Simulation summary

1. rhombohedral Ga₃P₃H₂ [No. 160]: PBE+D3(BJ) lattice parameter a 3.860 Å, c-axis lattice parameter 32.07 Å, density 3.661 g/cc, average nearest-neighbour interatomic distance 1.887 Å, average interlayer spacing 10.69 Å
2. trigonal S [No. 154]: GW (G₀W₀@PBE) calculated band-gap energy 2.87 eV [expt.: S (Fddd): band gap 2.5 eV]